[r2SCAN meta-GGA] La2Y3Si4 (P21/c), (010) surface, ending in LaY over Si: specific surface energy = 1.25 J m-2
[r2SCAN meta-GGA] V₆GaSi(110) (Pm-3), terminated by a half layer of V over 2 V and GaSi: specific surface energy = 2.55 J m-2
[r2SCAN meta-GGA] CoZn₁₃(100) (C2/m), terminated by Zn over 2 Zn: specific surface energy = 1.10 J m-2
[r2SCAN meta-GGA] ErCu₂Si₂(103) (I4/mmm), terminated by Cu over Si: specific surface energy = 1.45 J m-2
[r2SCAN meta-GGA] hexagonal holmium trihydroxide(11-20), terminated by 2 H over O and O: specific surface energy = 0.43 J m-2
[r2SCAN meta-GGA] HoAu₄(121) (I4/m), terminated by HoAu₄ over HoAu₄: specific surface energy = 1.09 J m-2
[r2SCAN meta-GGA] SrRuO₄(101) (I4₁/a), terminated by O over O, Ru and O: specific surface energy = 0.70 J m-2
[r2SCAN meta-GGA] rock salt yttrium(III) nitride(110), terminated by a half layer of YN over YN: specific surface energy = 1.74 J m-2
[r2SCAN meta-GGA] CoNiSi₄(10-11) (R-3m), terminated by a half layer of Ni over Si: specific surface energy = 2.07 J m-2
[r2SCAN meta-GGA] ThCr2Si2-type SrCo₂P₂(101) (I4/mmm), terminated by a half layer of Sr over Co: specific surface energy = 1.31 J m-2
[r2SCAN meta-GGA] NbCoSi(210) (Pnma), terminated by Si over Nb: specific surface energy = 2.68 J m-2
[r2SCAN meta-GGA] Y2WO6 (P212121), (010) surface, ending in half a plane of Y over 4 O, 3 O, YO, Y, 3 O, W2O, W2O, 3 O, Y, YO, 3 O, 4 O, 4 Y and 4 O: specific surface energy = 1.14 J m-2
[r2SCAN meta-GGA] zirconium(10-12) (P6₃/mmc), terminated by Zr over 2 Zr: specific surface energy = 1.58 J m-2 [measured: Zr (α (hcp), P63/mmc): mean surface energy 1.9 J/m²]
[r2SCAN meta-GGA] YbCrO₃ orthochromite(001), terminated by 2 O over O: specific surface energy = 1.78 J m-2
[r²SCAN+rVV10] SbSe₂(20-1) (C2/m), terminated by Se over Se and Sb: specific surface energy = 0.18 J m-2
[r2SCAN meta-GGA] LaGe5 (Immm), (103) surface, ending in LaGe5 over LaGe5: specific surface energy = 0.56 J m-2
[r2SCAN meta-GGA] SrIrO₄(102) (Pbcm), terminated by O over O and O: specific surface energy = 0.73 J m-2
[r2SCAN meta-GGA] Mo₂CoB₂(001) (Immm), terminated by a half layer of CoB₂ over Mo: specific surface energy = 3.74 J m-2
[r2SCAN meta-GGA] NiAs-type titanium monoantimonide(0001), terminated by a half layer of Sb over Ti: specific surface energy = 1.58 J m-2
[r²SCAN+rVV10] TlHgAsS₃(001) (Cmce), terminated by Tl over AsS₂: specific surface energy = 0.23 J m-2
[r2SCAN meta-GGA] BaGa₂B₂O₇(111) (Cmcm), terminated by a half layer of O over GaB, O, O, a half layer of O and BO: specific surface energy = 1.07 J m-2
[r2SCAN meta-GGA] hexagonal Mn₅Si₃(10-10) (P6₃/mcm), terminated by Si over Mn: specific surface energy = 2.07 J m-2
[r2SCAN meta-GGA] ordered Zr₂.₅Ti₀.₅Zn₂(101) (P4/mmm), terminated by ZrZn over ZrZn and ZrTi: specific surface energy = 1.92 J m-2
[r2SCAN meta-GGA] HfVGe(100) (P4/nmm), terminated by HfVGe over HfVGe: specific surface energy = 2.47 J m-2